Calculations on Si₃CO₈ (space group C2) with r²SCAN yield a lowest optical phonon at the zone centre (negative if imaginary) of 84.08 cm⁻¹.
Calculations on CaHgSnSe₃ (space group P6̄) with MACE-MPA-0 (machine-learned potential) yield a lowest optical phonon at the zone centre (negative if imaginary) of 16.28 cm⁻¹.
Calculations on Cd₇S₅Se₂ (space group R3m) with PET-MAD-S 1.6+D3(BJ) (machine-learned potential) yield a lowest optical phonon at the zone centre (negative if imaginary) of 19.29 cm⁻¹.
With r2SCAN+rVV10, we obtain for ScSbSe₂Te (space group R3m) a lowest optical phonon at the zone centre (negative if imaginary) of 48.22 cm⁻¹.